Computed values

| crystal | symmetry | functional | remark | ω_max(Γ) [cm^-1] |
|---|---|---|---|---|
| Ag1 Ba2 | No. 139 | DFT (PBEsol) | without LO-TO splitting | 93 |